Computed values

GGA-PBEsol run on Ca3Ag3SbP2 (space group #174) finished: bulk elastic modulus = 70 GPa